Computed values

Within r2SCAN+rVV10 on rev-vdW-DF2 geometries, an ordered monolayer of the thiol C6HF5S (R-SH → RS* + H*, R = pentafluorophenyl, H* on a surface anion) on bare (111) surface of Cu₂O (molecules packed at 2.15 per nm², 2 to a cell) (remark: this kind of calculation missed its lab check; such changes were mostly too negative; a non-stoichiometric surface may be more stable; includes a rearrangement of the surface) is found to have a work function shift relative to the uncoated surface, from the vacuum potential step in the absence of band bending of -0.07 eV.
The etch step *AlCl + *OH + HF(g) + HF(g) → *AlCl-F + HF(g) + H2O(g) (HF turning OH into H2O, with a second HF as the proton's relay) on chlorinated α-Al2O3(0001), with 5.1 terminal Cl and 5.1 bridging OH per nm² (1.37 nm² cell) was studied in r2SCAN+rVV10, where its O-Al distance at the transition state (a bond that the reaction breaks, longest of 3) equals 2.68 Å and its lower bound on the magnitude of the TS imaginary frequency equals 331 cm^-1.
The reaction Zr(NMe2)4 → Zr(NMe2)3* + NMe2* (Zr(NMe2)4 = tetrakis(dimethylamido)zirconium) at a full inhibitor layer of bis(dimethylamino)dimethylsilane (bound by SiMe2(NMe2)2 + H* → SiC4H12N* + C2H7N; 2.3 per nm²) on hydroxylated monoclinic ZrO₂(1̄11) with 4.5 bridging OH nm⁻² (1.33 nm² periodic slab, gas held at 10 Pa) was studied in transition-state theory on HSE06-D3(BJ)//r2SCAN+rVV10 (remark: not checked against measurements; from a constrained structure, not a true saddle; the final products' energy is unknown; the reference layer relaxed to a lower form; with estimated vibrations), where its log10 of the net turnover frequency in s⁻¹ at 150 °C, neglecting competing reactions equals -65.5, its log10 of the net turnover frequency in s⁻¹ at 250 °C, neglecting competing reactions equals -54.6 and its log10 of the net turnover frequency in s⁻¹ at 350 °C, neglecting competing reactions equals -47.1.
Within transition-state theory on PBEsol with r2SCAN+rVV10's prefactor, a single Cu adatom on one layer of pseudomorphic Ag on Ru(0001) (remark: not checked against measurements; the added element's arrangement is assumed; only a scale, as the barrier is under 3 kT) is found to have an adatom hop rate per path along the easy diffusion direction at 25 °C of 1.2e+11 s⁻¹, an adatom hop rate per path along the easy diffusion direction at 100 °C of 2.1e+11 s⁻¹, an adatom hop rate per path along the easy diffusion direction at 250 °C of 3.9e+11 s⁻¹ and an adatom hop rate per path along the easy diffusion direction at 400 °C of 5.6e+11 s⁻¹.
Within one-shot HSE06 on r2SCAN+rVV10 orbitals and geometries, a free-standing (10-10) film of 6 cation layers cut from wurtzite (P63mc) AlN (at +2% biaxial strain, bare) (remark: this method missed its lab check; the k-mesh can miss a band edge) is found to have an ionisation potential from the bulk valence band maximum averaged over the two faces of 6.97 eV.
Within r2SCAN meta-GGA, an O atom (bonded to 2 Ga and 1 Zn; 3.84 Å from the defect) at interstitial H (charge -1; as H on metal; nearest metals In at 1.8 Å, Zn at 2.0 Å, In at 2.8 Å, Ga at 2.9 Å and Zn at 3.2 Å) in a-In–Ga–Zn–O with cation ratio In:Ga:Zn = 1:3:2 (remark: not checked against measurements; a learned potential made the glass; usually not the lowest form at this charge; without the cell's charged background, about 0.2 eV higher per unit of positive charge; with the core hole its sign may differ) is found to have an initial-state ΔBE(O 1s) vs. the O mean in the defect-free film of -0.33 eV and a defect-induced initial-state shift in the O 1s binding energy of the same atom of 0.02 eV.
Within PBE0-D3(BJ), the gas-phase reaction SeCl2 → SeCl + Cl is found to have a BDE_298 of 247.7 kJ/mol and a reaction entropy ΔSr (298 K, 1 bar) of 116 J/(mol K).
Within optB88-vdW//r2SCAN+rVV10, (cyclopentadienyl)trimethoxohafnium adsorbed on bare (0001) face of cobalt (supercell area of 0.84 nm²) (remark: not checked against measurements; crowded by its periodic images) is found to have a molecular ΔE_ads (negative for binding) of -1.73 eV.
Within RPBE ΔSCF on r2SCAN+rVV10 geometries, an F atom (bonded to Al and Ni of the surface; one of 2 alike) of reacted SF4 (split into S (on Al and Ni), 2 × F (on Al and Ni) and 2 × F (on Al)) on clean (110) surface of NiAl (adsorption density 1.08 nm⁻²) (remark: not checked against measurements; other products may be lower) is found to have a ΔEB(F 1s) vs. the mean for inequivalent S-bound F in SF₄(g) after adding the work function Φ of the adsorbate-free surface of -4.96 eV.
a layer of adsorbed F atoms on Si-terminated ZrSi₂(021) (c < a < b setting) (A = 0.92 nm²) was studied in RPBE//rev-vdW-DF2 (remark: not checked against measurements; the surface itself rearranges; may be far too high, as forms that rebuild the surface were set aside), where its average formation energy per adsorbate at a coverage of 15.3 nm⁻², relative to gas-phase F₂ equals -3.68 eV, its average formation energy per adsorbate at a coverage of 17.5 nm⁻², relative to gas-phase F₂ equals -3.61 eV and its average formation energy per adsorbate at a coverage of 18.6 nm⁻², relative to gas-phase F₂ equals -3.57 eV.
Within r2SCAN+rVV10, HfCl₄ on Si(100)-(2×1) with each dimer atom capped by a single F (coverage 0.85 per nm², reacted: split into HfFCl3 (with F from the surface, on F) and Cl (on Si), 1 Hf-Cl bond opened) (remark: not checked against measurements; other products may be lower) is found to have a reactive adsorption energy from the gas (negative if exothermic) of -0.85 eV.
The reaction O-H* + Hf(OtBu)4 → O-Hf(OtBu)3* + tBuOH (Hf(OtBu)4 = tetrakis(tert-butoxo)hafnium) at a full inhibitor layer of trimethoxy(propyl)silane (bound by Si(nPr)(OMe)3 + H* → SiC5H13O2* + CH4O; 2.8 per nm²), less one molecule per cell, on amorphous SiO₂ surface with an OH density of 4.1 nm⁻² (1.45 nm² periodic slab, gas held at 10 Pa) was studied in transition-state theory on rev-vdW-DF2//r2SCAN+rVV10 (remark: not checked against measurements; one patch of a glass that a learned potential made; the slab has a lower form; with estimated vibrations), where its log10 of the reverse rate constant in s⁻¹ at 250 °C equals 11.6 and its log10 of the reactive sticking probability at 250 °C equals -23.1.
Within r2SCAN meta-GGA, tetragonal HfGa₂ (I4₁/amd, No. 141) (r2SCAN-relaxed structure) is found to have a ballistic-limit conductance per cross-sectional area, current crossing the (001) plane of 0.319 ×10¹⁵ S/m², a ballistic-limit conductance per cross-sectional area, current crossing the (100) plane of 0.458 ×10¹⁵ S/m², a ballistic-limit conductance per cross-sectional area, current crossing the (110) plane of 0.467 ×10¹⁵ S/m², a ballistic-limit conductance per cross-sectional area, current crossing the (101) plane of 0.454 ×10¹⁵ S/m² and a ballistic-limit conductance per cross-sectional area, current crossing the (111) plane of 0.466 ×10¹⁵ S/m².
Within r2SCAN-D4//ωB97X-D3(BJ), the gas-phase reaction e + IrCl₃(NH₂) → IrCl₂(NH₂) + Cl⁺ + 2e (remark: not checked against measurements) is found to have a reaction threshold energy from thermochemistry at 0 K of 15.75 eV.
Within DD-RSH-CAM, interstitial Na in h-BN (P63/mmc) is found to have a Na–N nearest-neighbour bond length for charge +1 of 2.36 Å and a Na–N nearest-neighbour bond length for charge 0 of 2.26 Å.
La-doped m-HfO₂ (space group P21/c), 6.25 cat.% La, with 1.56% compensating and 3.12% uncompensated vacancies on the O sites (unstressed, disorder represented by a single Hf₃₀La₂O₆₁ quasirandom cell) was studied in DFT (PBEsol) (remark: not checked against measurements), where its pseudocubic short-axis length equals 5.101 Å, its intermediate-length cell edge in the pseudocubic setting equals 5.205 Å and its longest pseudocubic lattice parameter equals 5.266 Å.
Within PBE0-D3(BJ)/SMD//B3LYP-D4 with 12 explicit outer waters, the reaction [SnF(OH)₃(H₂O)₂] + HF ⇌ [SnF₂(OH)₂(H₂O)₂] + H₂O in aqueous solution (remark: not checked against measurements, and ωB97M-V/SMD's mean absolute error on binding constants is 1.8 log units) is found to have a decimal logarithm of the equilibrium constant K at 25 °C of 5.3.
MoCl5 adsorbed on a full inhibitor layer of benzotriazole (bound by benzotriazole → C6H5N3*; 2.0 per nm²) on bare (110) face of molybdenum (supercell area of 1.54 nm²) was studied in transition-state theory on rev-vdW-DF2//r2SCAN+rVV10 (remark: not checked against measurements; the inhibitors move aside, over an unknown barrier; with estimated vibrations), where its Arrhenius Ea for molecular desorption at 400 °C equals 3.00 eV, its 250 °C rate constant for desorption as the intact molecule, as log10(k/s⁻¹) equals -10.9, its 400 °C rate constant for desorption as the intact molecule, as log10(k/s⁻¹) equals -4.4 and its 550 °C rate constant for desorption as the intact molecule, as log10(k/s⁻¹) equals -0.3.
the gas-phase reaction Pd(hfac)2 → Pd(hfac) + hfac (hfac: hexafluoroacetylacetonato) was studied in PBE0-D3(BJ), where its reactant Pd-O distance to the leaving group equals 1.975 Å, its total WMBO to the leaving ligand equals 0.80, its q_Bader(leaving ligand) in the reactant equals -0.52 e and its electronic dissociation energy to frozen fragments equals 400 kJ/mol.
Within PBE0-D3(BJ)//ωB97X-D3(BJ), the gas-phase protolysis TiCpCl3 + CH3OH → Ti(CH3O)CpCl2 + HCl (remark: the same calculation in ωB97M-V missed its lab check on activation energies) is found to have a ΔH‡(298 K) relative to separated reactants on the singlet surface of 28.1 kJ/mol.
Within LDA on r2SCAN+rVV10 geometries, an isolated slab with 5 metal-atom layers built from bulk P21/c HfO₂ in the (111) orientation (2 F in place of one O, substitution density 2 per 49 Å² on each surface) (remark: not checked against measurements) is found to have an E_surf (mean of both faces, relative to the crystal and free HF and H2O at 0 K) of 0.2 J/m², an energy with respect to the bulk monoclinic (P21/c) phase and isolated HF and H₂O molecules at 0 K of 51.4 meV per cation, a substitution energy per O replaced with 2 F, relative to the clean slab, with HF as reactant and H₂O as by-product (negative if exothermic) of -2.236 eV and an unsigned vacuum potential jump ΔV_vac between opposite faces of 0.00 eV.
Within r2SCAN with HSE06 band edges, a K interstitial (Kᵢ) in Ge-I (μi = μi(pure element) for every species) (remark: an unsure finite-size correction; a lower state may be missing; not checked against measurements) is found to have a defect formation energy at mid-gap of 3.05 eV and a q minimizing the formation energy E_f(q) at EF = Eg/2 above the VBM of 1 e.
Within r2SCAN+rVV10, one N2 molecule in Si₄₆N₃₂C₂₆H₂₈ model of a-SiCN:H at 21 at% H (bottleneck of a single cell, ring of 8 Si + 4 C + 4 N, center 1.53 Å from nearest unperturbed host atom, min. contact N–H 1.92 Å) (remark: the glass is a bond-switching model; for the intact gas, which may also react with the glass) is found to have a length of the diffusive jump over the energy barrier of 5.2 Å, a largest shift in position of a glass atom from before to after the hop of 0.7 Å, an energy barrier for that single jump from its higher-energy side at coarser settings of 0.14 eV and a migration energy Em for that individual jump from its deeper side, computed with coarser settings of 1.92 eV.
Within r2SCAN-D4//ωB97X-D3(BJ), the gas-phase dissociative ionization e⁻ + SiMe3(OiPr) → SiMe3 + OiPr⁺ (rearranged) + 2 e⁻ (remark: not checked against measurements) is found to have a reaction threshold energy from thermochemistry at 0 K of 10.47 eV.
Within rev-vdW-DF2, BBB adsorbed on Si-terminated tetragonal WSi2(112) is found to have a closest B(ads)–Si(surf) contact of 1.94 Å, a closest B(ads)–W(surf) contact of 2.38 Å and a d_max(B-B) within the adsorbate of 1.68 Å.
the gas-phase dissociative electron attachment e⁻ + Ti(MeCp)F3 → Ti(MeCp)F2 + F⁻ was studied in r2SCAN-D4//ωB97X-D3(BJ) (remark: not checked against measurements), where its reaction threshold energy from thermochemistry at 0 K equals 2.37 eV.
Within harmonic transition-state theory on r2SCAN+rVV10//rev-vdW-DF2, the surface reaction CH₃NH₂_ads → CH₃_ads + NH₂_ads at the Co/Si-terminated (100) surface of CoSi (remark: the same calculation in rev-vdW-DF2 missed its lab check on barriers; only an estimate, as no saddle converged; the slab's lower magnetic state isn't used) is found to have a log10(kf/s⁻¹) at 200 °C of -4.9, a log10(kf/s⁻¹) at 300 °C of -1.8, a log10(kf/s⁻¹) at 400 °C of 0.4 and a reactive sticking coefficient at 300 °C (log10) of -5.3.
Within PBEsol (partly with r2SCAN force constants) + T-matrix and Boltzmann transport, an As dopant on an O site (AsO) in wurtzite ZnO (charge state 0, 1 unpaired electron, isotropic average) (remark: the same calculation in r2SCAN missed its lab check; leaves out scattering by the defect's spin or reorientation; sensitive to a small gap between the defect's levels) is found to have a defect density threshold for 10% suppression of κph at T = 300 K of 5.1e+18 per cm³ and a defect density threshold for 50% suppression of κph at T = 300 K of 1e+20 per cm³.
Within rev-vdW-DF2, solid Co(C14H24N2)(C5H5) (C14H24N2 has SMILES C(C=NC1CCCCC1)=NC1CCCCC1) (crystalline molecular solid, P1̄ symmetry, primitive-cell Z = 2) (remark: this method missed its lab check on differences between like compounds; melting and decomposition are ignored; this method overstates metal-organics' vapor pressures, on average over tenfold; this functional's sublimation energies depend on the pseudopotentials) is found to have a log10 of the vapor pressure in Pa at 25 °C of -6.3, a log10 of the vapor pressure in Pa at 150 °C of 0.6, a log10 of the vapor pressure in Pa at 200 °C of 2.4, a log10 of the vapor pressure in Pa at 250 °C of 3.7 and a temperature at which the vapour pressure of the solid reaches 1 Torr of 466 K.
Within r2SCAN meta-GGA, a Ga atom (with a share of the trapped electrons; neighbours O at 1.86, 1.91 and 1.94 Å; nearest metal Zn at 2.38 Å; 1.71 Å from the defect) at an O vacancy (charge 0; the missing O was bonded to 2 In, 1 Ga and 1 Zn; nearest metals Ga at 1.7 Å, Zn at 1.7 Å, In at 2.5 Å, In at 3.0 Å and Ga at 3.5 Å) in a-In–Ga–Zn–O with cation ratio In:Ga:Zn = 5:1:3 (remark: such values missed their lab check; a learned potential made the glass) is found to have a ⁷¹Ga QCC (C_Q) of -26.4 MHz and an EFG asymmetry parameter η of 0.41.
Within r2SCAN+rVV10, epitaxial Pt strained to the in-plane lattice of Au(100) (remark: this method missed its lab check on wetting) is found to have an energy change per atom on transferring metal from its unstrained bulk to monolayer 1 (negative when it wets) of 0.74 eV, a ΔEf (ML 2) per atom vs. unstrained bulk metal of 0.02 eV, a ΔEf (ML 3) per atom vs. unstrained bulk metal of -0.01 eV, a change in surface energy on adding the first monolayer, relative to the bulk metal of 1.42 J/m², a first-layer binding energy per atom with respect to isolated gas-phase atoms (positive if bound) of 5.37 eV and a first-monolayer subsurface energy relative to the surface overlayer, per atom (negative if burial is favoured) of -0.54 eV.
Within ωB97M-V/C-PCM//B3LYP-D4, the aqueous cleavage of the Si-H bond of Si(GeH3)(OH)2-H (a cluster model of SiGe) by F⁻ (3 further explicit waters, etchant at 1 mol/L, associative path) (remark: this method missed its lab check) is found to have an overall free-energy barrier ΔG‡ (25 °C, largest climb from the reactants or any earlier minimum) of 58.5 kJ/mol and a log10 of the reaction rate per bond in 1/s from the Eyring equation at 25 °C with 1 M etchant of 2.5.